First-principles data

We ran r²SCAN+rVV10 on a sheet of Cu2CrS4 (P-42m) (2 layers) and found that its electron affinity is 5.16 eV. We ran rVV10 on a free-standing 2D crystal of ordered In0.25Ga0.75Se (P2/m) (2-layer stack) and found that its electron affinity is 4.70 eV. We ran DFT-PBEsol on the (11-20) surface of LiNbO3-type magnesium metastannate (thickness t = 10.5 Å) and found that its electron affinity is 5.66 eV. We ran DFT (r2SCAN) on the (010) surface of AsIn5N2Sb2 (Cm) (thickness t = 8.0 Å) and found that its electron affinity is 4.32 eV. When the (110) surface of B2NP (Pmc21) (7.5 Å film) is calculated with DFT (r2SCAN), the electron affinity is 3.99 eV. We ran BEEF-vdW on the (100) surface of HKSe3 (P-1) (thickness t = 18.9 Å) and found that its electron affinity is 4.00 eV. We ran LAK on the (110) surface of LiAlSe2 (lithium aluminum selenide) (I-42d) (thickness t = 8.3 Å) and found that its electron affinity is 2.93 eV. We ran HISS on the (100) surface of AgZnVO4 (I-4) (10.1 Å film) and found that its electron affinity is 3.94 eV. When the (100) surface of Cu2GeS2Te (Imm2) (thickness t = 7.8 Å) is calculated with DFT (r2SCAN), the electron affinity is 4.58 eV. When the (001) surface of FeNb2O6 (C2/m) (17.9 Å film) is calculated with DFT (r2SCAN), the electron affinity is 2.93 eV. When the (11-20) surface of AgAs2Rb5 (R-3m) (thickness t = 8.9 Å) is calculated with DFT (r2SCAN), the electron affinity is 2.31 eV. We ran DFT (r2SCAN) on the (010) surface of LaCrS3 (Pnma) (7.5 Å film) and found that its electron affinity is 5.00 eV.